formula; space group; case; method; remark; result
rearranged form of bare β-Si3N4(0001), after adsorbing 9.3 Cl per nm²; -; reaction HCl(g) → Cl(surface) + 1/2 H2(g), 1.50 nm² cell; rev-vdW-DF2//r²SCAN+rVV10; "not checked against measurements; a rebuilt layer, which a real surface needn't reach; its edge-sharing tetrahedra may be unusually reactive"; mean reaction energy (from zero up to this coverage) -0.73 eV
zincblende InP; -; ruthenium replacing indium (Ru(In)), in its lowest form at each charge; DD-r²SCAN; the spin is unsure; "lowest principal value of the elastic dipole (positive if it expands the crystal) (charge -1, Fermi level at the valence band top) -10.9 eV; middle principal value of the elastic dipole (positive if it expands the crystal) (charge -1, Fermi level at the valence band top) -4.9 eV; highest principal value of the elastic dipole (positive if it expands the crystal) (charge -1, Fermi level at the valence band top) -4.9 eV"
ZnO (wurtzite), Na content 8.33% and B content 8.33% of cation sites; -; stress-free, one quasi-random Zn40Na4B4O48 cell; LDA; not checked against measurements; longitudinal sound speed along c at open circuit 6.28 km/s
a-GaZnO (Ga:Zn = 2:1); -; "O atom (of a hydroxyl; neighbours Ga at 1.86 Å (which has 3 O), Zn at 2.05 Å (4 O); H at 1.005 Å; 1.01 Å from the defect) at an O vacancy holding two H (charge +2; as one H on metal and a hydroxyl; the missing O was bonded to 2 Ga and 2 Zn; nearest metals Ga at 1.7 Å, Ga at 2.3 Å, Zn at 2.4 Å, Zn at 2.5 Å and Ga at 3.5 Å)"; LAK ΔSCF on r²SCAN geometries; "a learned potential made the glass; without the cell's charged background, about 0.2 eV higher per unit of positive charge"; core-level O 1s binding-energy shift (relative to its element's mean in the defect-free film) 0.78 eV
tellurobismuthite (Bi2Te3); -; cobalt in an interstitial position (Co(i)); r²SCAN+rVV10; -; "Bader charge of the Co atom (defect charge +2) 0.46 e; Bader charge of the Co atom (defect charge +1) 0.42 e"
gas-phase ion-pair formation e⁻ + SiF4(NHMe2) → SiF4⁻ + HNMe2⁺ + e⁻; -; -; CCSD(T)//ωB97X-D3(BJ); not checked against measurements; thermochemical threshold energy at 0 K 9.32 eV
interstitial O near the interface of amorphous HfO2 on amorphous InGaZn4O7; -; 4.0 Å into the amorphous InGaZn4O7 from interface 2, bonded to 1 O at charge +2, bonded to 4 Zn at charge -2; HSE06; "one site in one model; the glass itself may hold the carrier; this method missed its lab check; includes rebonding"; mass-weighted displacement ΔQ between the charge states (0/-2) 16.1 amu^½ Å
TiBr4* + SiI3* → TiBr3* + SiBrI3* on the Si-terminated TiSi(210) surface, Miller indices referred to axes b < c < a; -; -; rev-vdW-DF2; "this method missed its lab check; an adsorbate has partly split; close to its periodic image, so may depend on the cell's size"; activation barrier from the separately adsorbed reactants 1.15 eV
RuO(EtCp) adsorbed on Ru(10-15) precovered with 11.8 O per nm²; -; 1.35 nm² cell; rev-vdW-DF2; "the layer rearranges into a higher form than its reference, and a lower one may exist; the search may have missed a lower arrangement of the layer"; "net Bader charge on the adsorbate 0.24 e; work function change on adsorption -1.30 eV; highest harmonic wavenumber of the adsorbate 3166 cm-1"
amorphous In-Ga oxide (In:Ga = 2:1); -; O atom (neighbours Ga at 1.84 Å (which has 4 O), In at 2.14 Å (6 O), In at 2.15 Å (5 O)), defect-free, quenched sample 3, 1 eV broadening, energy scale calibrated to ZnO's measured peak; LAK with a full core hole on r²SCAN geometries; "not checked against measurements; a learned potential made the glass"; "peak cross-section of the O K-edge absorption (1st of 2 peaks) 1.27 Mb; peak cross-section of the O K-edge absorption (2nd of 2 peaks) 0.89 Mb"
a-InGaO (In:Ga = 3:1); -; "O atom (bonded to 3 In and 1 Ga; 2.55 Å from the defect) at interstitial H (charge -1; as H on metal; nearest metals Ga at 1.6 Å, Ga at 2.9 Å, In at 2.9 Å, In at 3.0 Å and Ga at 3.2 Å)"; HSE06 on r²SCAN geometries; "such values missed their lab check; a learned potential made the glass; usually not the lowest form at this charge"; quadrupole coupling C_Q of ¹⁷O 1.56 MHz
a-InZnO (In:Zn = 1:3); -; "O atom (neighbours Zn at 1.95 Å (which has 4 O), Zn at 1.97 Å (4 O), Zn at 2.14 Å (4 O), In at 2.19 Å (5 O); 2.58 Å from the defect) at interstitial H (charge -1; as H on metal; nearest metals Zn at 1.7 Å, Zn at 1.8 Å, Zn at 2.4 Å, Zn at 3.0 Å and Zn at 3.3 Å)"; r2SCAN; "not checked against measurements; a learned potential made the glass; it may ionize in a larger cell; usually not the lowest form at this charge; without the cell's charged background, about 0.2 eV higher per unit of positive charge; with the core hole its sign may differ"; "initial-state O 1s binding-energy shift (relative to its element's mean in the defect-free film) -0.56 eV; initial-state O 1s binding-energy shift (relative to the same atom without the defect) -0.45 eV"
ordered Hf0.5Zr0.5O2; Pc, no. 7; carbon–fluorine complex (C(O)–F(O)), polar orthorhombic phase, Hf and Zr in alternate (001) planes, charge 0, spin 1/2, on the O site with 1 Hf and 2 Zr at a mean 2.11 Å and the O site with 2 Hf and 2 Zr at a mean 2.19 Å, about C1 symmetry, nucleus: Hf with 6 O at 2.07 to 2.31 Å and 1 C at 2.26 Å, 2.26 Å from the atom with the most spin; PBEsol on HSE06 geometries; "this charge is never the stable one; the isotropic part lacks core polarization"; "isotropic ¹⁷⁷Hf hyperfine coupling a 61.7 MHz; axial ¹⁷⁷Hf hyperfine coupling b (A∥ = a + 2b) 11.9 MHz"
ZrC; Fm-3m, no. 225; vacancy-assisted titanium migration, on Zr's site, paired with a vacancy of Zr; optB86b-vdW on r²SCAN geometries; not checked against measurements; solute-vacancy binding energy (positive if they attract) 0.59 eV
W2N; I4_1/amd, no. 141; yttrium replacing tungsten (Y(W)); r2SCAN; "not checked against measurements; the host's order may not be its lowest; the ideal crystal is unstable in this method"; solution energy (against bulk Y and bulk W) -1.31 eV
a-GaZnO (Ga:Zn = 5:1); -; O atom (neighbours Ga at 1.82 Å (which has 4 O), Ga at 1.96 Å (4 O), Zn at 2.07 Å (6 O)), defect-free, quenched sample 6, 1 eV broadening, energy scale calibrated to ZnO's measured peak; r²SCAN with a full core hole; "such values missed their lab check; a learned potential made the glass"; "onset of the O K-edge absorption (where the cross-section reaches 0.25 Mb) 531.85 eV; centroid of the O K-edge absorption (over 528 to 548 eV) 538.63 eV; peak energy of the O K-edge absorption (1st of 2 peaks) 533.4 eV; peak energy of the O K-edge absorption (2nd of 2 peaks) 541.3 eV"